First-principles data

* the gas-phase protolysis MoOCl3 + HCOOH → MoO(HCOO)Cl2 + HCl: transition-state theory with Eckart tunneling on PW6B95-D3(BJ)//ωB97X-D3(BJ) (remark: the same calculation in ωB97M-V missed its lab check on rates; overstated, as the saddle lies below the reactants) log10 of the rate constant in cm³ molecule⁻¹ s⁻¹ (100 °C, high-pressure limit) -15.6, log10 of the rate constant in cm³ molecule⁻¹ s⁻¹ (200 °C, high-pressure limit) -15.5, log10 of the rate constant in cm³ molecule⁻¹ s⁻¹ (300 °C, high-pressure limit) -15.4, log10 of the rate constant in cm³ molecule⁻¹ s⁻¹ (400 °C, high-pressure limit) -15.3
* reaction of HfI₄ with CH₃CH₂OH to form Hf(CH₃CH₂O)I₃ and HI in the gas phase: transition-state theory with Eckart tunneling on PW6B95-D3(BJ)//ωB97X-D3(BJ) (remark: the same calculation in ωB97M-V missed its lab check on rates) log10 of the rate constant in cm³ molecule⁻¹ s⁻¹ (100 °C, high-pressure limit) -14.5, log10 of the rate constant in cm³ molecule⁻¹ s⁻¹ (200 °C, high-pressure limit) -14.4, log10 of the rate constant in cm³ molecule⁻¹ s⁻¹ (300 °C, high-pressure limit) -14.3, log10 of the rate constant in cm³ molecule⁻¹ s⁻¹ (400 °C, high-pressure limit) -14.2
* the gas-phase protolysis TaBr5 + CH3SH → Ta(CH3S)Br4 + HBr: transition-state theory with Eckart tunneling on PW6B95-D3(BJ)//ωB97X-D3(BJ) (remark: the same calculation in ωB97M-V missed its lab check on rates) log10 of the rate constant in cm³ molecule⁻¹ s⁻¹ (100 °C, high-pressure limit) -16.7, log10 of the rate constant in cm³ molecule⁻¹ s⁻¹ (200 °C, high-pressure limit) -16.3, log10 of the rate constant in cm³ molecule⁻¹ s⁻¹ (300 °C, high-pressure limit) -15.9, log10 of the rate constant in cm³ molecule⁻¹ s⁻¹ (400 °C, high-pressure limit) -15.6
* homogeneous gas-phase silylation step Co(CH₂CHCH₂)(CO)₃ + SiHCl₃ → Co(SiCl₃)(CO)₃ + CH₃CHCH₂: transition-state theory with Eckart tunneling on PBE0-D3(BJ)//ωB97X-D3(BJ) (remark: not checked against measurements; part of the path wasn't followed, so the barrier may be higher) log10 of the rate constant in cm³ molecule⁻¹ s⁻¹ (100 °C, high-pressure limit) -24.6, log10 of the rate constant in cm³ molecule⁻¹ s⁻¹ (200 °C, high-pressure limit) -22.6, log10 of the rate constant in cm³ molecule⁻¹ s⁻¹ (300 °C, high-pressure limit) -21.3, log10 of the rate constant in cm³ molecule⁻¹ s⁻¹ (400 °C, high-pressure limit) -20.3
* vapor-phase ligand metathesis of Sn(CH₃)₄ with Zn(C₂H₅)₂ giving Sn(C₂H₅)(CH₃)₃ and Zn(C₂H₅)(CH₃): transition-state theory with Eckart tunneling on r²SCAN-D4//ωB97X-D3(BJ) (remark: not checked against measurements) log10 of the rate constant in cm³ molecule⁻¹ s⁻¹ (100 °C, high-pressure limit) -31.9, log10 of the rate constant in cm³ molecule⁻¹ s⁻¹ (200 °C, high-pressure limit) -28.4, log10 of the rate constant in cm³ molecule⁻¹ s⁻¹ (300 °C, high-pressure limit) -26.1, log10 of the rate constant in cm³ molecule⁻¹ s⁻¹ (400 °C, high-pressure limit) -24.4
* the gas-phase ligand exchange Rh(hfac)(CO)2 + SiH(CH3)3 → RhH(CO)2 + Si(CH3)3(OC(CF3)(CHC(CF3)(O))), hfac: hexafluoroacetylacetonate: transition-state theory with Eckart tunneling on PBE0-D3(BJ)//ωB97X-D3(BJ) (remark: not checked against measurements) log10 of the rate constant in cm³ molecule⁻¹ s⁻¹ (100 °C, high-pressure limit) -29.0, log10 of the rate constant in cm³ molecule⁻¹ s⁻¹ (200 °C, high-pressure limit) -26.2, log10 of the rate constant in cm³ molecule⁻¹ s⁻¹ (300 °C, high-pressure limit) -24.3, log10 of the rate constant in cm³ molecule⁻¹ s⁻¹ (400 °C, high-pressure limit) -22.9
* insertion reaction SiH₂I₂ + SiHCl → SiH₂ISiHClI in the gas phase: transition-state theory with Eckart tunneling on CCSD(T)//ωB97X-D3(BJ) (remark: the same calculation in ωB97M-V missed its lab check on rates; overstated, as the saddle lies below the reactants; may be far slower at low pressure; its basis overbinds saddles with such heavy atoms, so the barrier is probably too low) log10 of the rate constant in cm³ molecule⁻¹ s⁻¹ (100 °C, high-pressure limit) -13.6, log10 of the rate constant in cm³ molecule⁻¹ s⁻¹ (200 °C, high-pressure limit) -13.8, log10 of the rate constant in cm³ molecule⁻¹ s⁻¹ (300 °C, high-pressure limit) -13.9, log10 of the rate constant in cm³ molecule⁻¹ s⁻¹ (400 °C, high-pressure limit) -13.9
* reaction of RuOF₄ with CH₃OH to form RuO(CH₃O)F₃ and HF in the gas phase: transition-state theory with Eckart tunneling on CCSD(T)//ωB97X-D3(BJ) (remark: the same calculation in ωB97M-V missed its lab check on rates; overstated, as the saddle lies below the reactants; its basis overbinds saddles with such heavy atoms, so the barrier is probably too low) log10 of the rate constant in cm³ molecule⁻¹ s⁻¹ (100 °C, high-pressure limit) -12.1, log10 of the rate constant in cm³ molecule⁻¹ s⁻¹ (200 °C, high-pressure limit) -12.5, log10 of the rate constant in cm³ molecule⁻¹ s⁻¹ (300 °C, high-pressure limit) -12.7, log10 of the rate constant in cm³ molecule⁻¹ s⁻¹ (400 °C, high-pressure limit) -12.9